formula; symmetry; case; method; remark; result
m-zirconium(IV) oxide; -; defect pair of a La-for-Zr substitution and a N-for-O substitution, most stable geometry for each charge state; hybrid DFT (HSE06); "the supercell may bias an open shell's anisotropy; not checked against measurements"; "lowest principal value of the elastic dipole (positive if it expands the crystal) (charge +1, Fermi level at the valence band top) 14.6 eV; middle principal value of the elastic dipole (positive if it expands the crystal) (charge +1, Fermi level at the valence band top) 21.9 eV; highest principal value of the elastic dipole (positive if it expands the crystal) (charge +1, Fermi level at the valence band top) 27.9 eV"
monoclinic hafnium(IV) oxide; No. 14; defect pair of a S-for-O substitution and a Sn-for-Hf substitution, most stable geometry for each charge state; hybrid DFT (HSE06); not checked against measurements; "lowest principal value of the elastic dipole (positive if it expands the crystal) (charge +2, Fermi level at the valence band top) 4.2 eV; middle principal value of the elastic dipole (positive if it expands the crystal) (charge +2, Fermi level at the valence band top) 11.2 eV; highest principal value of the elastic dipole (positive if it expands the crystal) (charge +2, Fermi level at the valence band top) 17.5 eV"
low quartz (silicon(IV) oxide); -; defect pair of a Zr-for-Si substitution and interstitial Cu, most stable geometry for each charge state; DFT (r2SCAN); "the supercell may bias an open shell's anisotropy; not checked against measurements"; "lowest principal value of the elastic dipole (positive if it expands the crystal) (charge +2, Fermi level at the valence band top) -6.2 eV; middle principal value of the elastic dipole (positive if it expands the crystal) (charge +2, Fermi level at the valence band top) 3.4 eV; highest principal value of the elastic dipole (positive if it expands the crystal) (charge +2, Fermi level at the valence band top) 12.9 eV"
gallium mononitride (GaN); -; defect pair of a Be-for-Ga substitution and interstitial F, most stable geometry for each charge state; DFT (r2SCAN); "the pair may not be bound; not checked against measurements"; "lowest principal value of the elastic dipole (positive if it expands the crystal) (charge -2, Fermi level at the valence band top) -0.7 eV; middle principal value of the elastic dipole (positive if it expands the crystal) (charge -2, Fermi level at the valence band top) 1.4 eV; highest principal value of the elastic dipole (positive if it expands the crystal) (charge -2, Fermi level at the valence band top) 19.6 eV"
4H-carborundum; -; defect pair of a F-for-C substitution and antisite Si on the C sublattice, most stable geometry for each charge state; DFT (r2SCAN); not checked against measurements; "lowest principal value of the elastic dipole (positive if it expands the crystal) (charge +3, Fermi level at the valence band top) 23.8 eV; middle principal value of the elastic dipole (positive if it expands the crystal) (charge +3, Fermi level at the valence band top) 27.2 eV; highest principal value of the elastic dipole (positive if it expands the crystal) (charge +3, Fermi level at the valence band top) 38.6 eV"